Computed values

When the (10-11) surface of Mo2Al in P-3m1 (11.0 Å film) is calculated with HSE12s, the work function is 3.9 eV.

We ran DFT-PBEsol on a sheet of Zr3TaS8 in R-3m (2 layers) and found that its work function is 5.4 eV.

We ran DFT (r2SCAN) on the (100) surface plane of SrYGa$_4$ in I-4m2 (8.4 Å film) and found that its density of states within about 0.2 eV of the Fermi level is 0.508 states/eV per atom.

When In2GaTe2Se in Imm2 is calculated with DFT (r2SCAN), the density of states within about 0.2 eV of the Fermi level is 0.394 states/eV per atom.

When the (10-10) surface plane of MoVC$_2$ in P-3m1 (5.0 Å film) is calculated with DFT-PBEsol, the work function is 4.5 eV.

We ran hybrid DFT (HSE06) on a Pt-on-Ag substitution in Au$_5$Ag in P-6m2 (1 in 4) and found that its substitution energy is 0.1 eV.

When Ti$_4$O$_5$ in I4/m is calculated with DFT (LDA), the density of states within about 0.4 eV of the Fermi level is 0.492 states/eV per atom.

When the (100) surface plane of MgLaPt in P4/nmm (8.4 Å film) is calculated with hybrid DFT (HSE06), the calculated band gap is 0.0 eV.

We ran AM05 on the (100) surface plane of Co$_2$PtNi$_3$Al$_6$ in P2/m (6.1 Å film) (remark: doubtful: it includes the strain energy of another functional's geometry) and found that its surface energy is 2.2 J/m².

When a neutral In self-interstitial in MgAu$_6$In in P-6m2 (24-atom cell, from the pure elements) is calculated with DFT (r2SCAN) (remark: doubtful), the defect formation energy is 1.8 eV.

When a neutral Zr vacancy (5-fold site) in Zr5Sb3Se in P63/mcm (36-atom cell) is calculated with DFT (r2SCAN), the density of states within about 0.4 eV of the Fermi level is 0.567 states/eV per atom.

We ran DFT (r2SCAN) on a neutral P-on-Ru antisite in ThRu4P12 in Im-3 (34-atom cell) and found that its mean outward shift of the defect site's first shell of neighbours is 0.074 Å and its largest shift of a host atom is 0.118 Å.

When the (110) surface of Ta2Nb2CrN5 in I4mm (8.6 Å film) is calculated with DFT (r2SCAN) (remark: not the ground state), the work function is 3.0 eV.

We ran DFT-PBEsol on a P-on-O substitution in rock-salt ZnO (1 in 27) and found that its net spin moment of the cell is 1 μB and its largest spin moment on one atom is 0.234 μB.

We ran DFT (r2SCAN) on Ti$_8$AgPdZn$_2$ in I4/mmm and found that its volume is 16 Å³ per atom.

When Al substituting for Ge (site 1 of 5) in Sn6Ge5Si5 in P3m1 (1 in 15) is calculated with PBEsol+D3(BJ), the calculated gap between filled and empty levels is 0.000 eV.

When the (001) surface plane of CdSnGe$_2$O$_6$ in C2/c (10.5 Å film) is calculated with DFT (r2SCAN), the calculated band gap is 2.0 eV.

When ordered Hf$_{0.75}$Zr$_{0.25}$Se$_2$ in P1 is calculated with DFT (r2SCAN), the volume is 23 Å³ per atom.

When the (11-20) surface plane of LaNiSb in P6$_3$/mmc (6.5 Å film) is calculated with hybrid DFT (HSE06) (remark: doubtful: the run may have ended in a false, metastable or unconverged electronic or spin state), the calculated band gap is 0.3 eV.

We ran PET-OMat-S (machine-learned potential) on a neutral C interstitial in MgZr3Pd12 in P4/mmm (32-atom cell, from the pure elements) and found that its defect formation energy is 2.3 eV.

When InAl$_3$P$_3$Sb in R3m is calculated with PET-OMAD-S (machine-learned potential), the shear modulus (Hill average) is 31.59 GPa, the Young's modulus (Hill average) is 82.08 GPa, the elastic constant C11 is 113.8 GPa, the elastic constant C12 is 47.53 GPa, the elastic constant C13 is 39.93 GPa and the elastic constant C33 is 130.4 GPa.

When an Au-on-Cu substitution in GeCu$_2$O$_4$ in C2/c (1 in 8) is calculated with MN15 (remark: doubtful: a hybrid seldom loses a moment, so this one has probably kept a false state from its start), the calculated widest gap near the Fermi level is 2.949 eV, the calculated gap between filled and empty levels is 2.949 eV, the net spin moment of the cell is 0.001 μB and the largest spin moment on one atom is 0.707 μB.

We ran DFT-PBEsol on a neutral Ru-on-Mg antisite (site 2 of 3) in Mg$_3$Ru in I4/mmm (32-atom cell) and found that its density of states within about 0.4 eV of the Fermi level is 0.657 states/eV per atom.

When the (0001) surface plane of CdO in P6$_3$/m (7.4 Å film) is calculated with PBEsol+D3(BJ), the calculated smallest direct gap is 1.182 eV. In experiments on bulk CdO (rock salt, Fm-3m), the smallest direct gap is 2.3 eV.

We ran hybrid DFT (HSE06) on a F-on-O substitution (site 1 of 3) in MnZn$_2$O$_3$ in Cc (1 in 18) and found that its calculated widest gap near the Fermi level is 1.428 eV and its calculated gap between filled and empty levels is 0.000 eV.

We ran PET-OMAD-S (machine-learned potential) on Nb$_4$RhPt$_3$ in P4/mmm and found that its bulk modulus is 221 GPa.

We ran r2SCAN+SOC on Zn$_6$S$_5$Se in Pm and found that its calculated widest gap near the Fermi level is 2.277 eV and its calculated gap between filled and empty levels is 2.277 eV.

When a neutral Au self-interstitial in BaAuAgGe$_2$ in I-4m2 (25-atom cell, from the pure elements) is calculated with DFT (r2SCAN), the defect formation energy is 1.7 eV.

When a neutral Ca self-interstitial in CaPt$_3$P in I4mm (25-atom cell, from the pure elements) is calculated with AM05 (remark: doubtful: it includes the strain energy of another functional's geometry), the defect formation energy is 2.2 eV.

We ran DFT (r2SCAN) on a Co-on-Ir substitution in Sr$_2$CaIr in Pnma (1 in 8) and found that its density of states within about 0.4 eV of the Fermi level is 0.592 states/eV per atom.

We ran DFT-PBEsol on a neutral Hf vacancy (site 3 of 3) in Hf3Ti2C2N3 in Imm2 (50-atom cell, from the pure elements) and found that its defect formation energy is 4.7 eV.

We ran vdW-DF2 on the (110) surface of CoPdNi2 in P4/mmm (9.1 Å film) and found that its calculated band gap is 0.0 eV.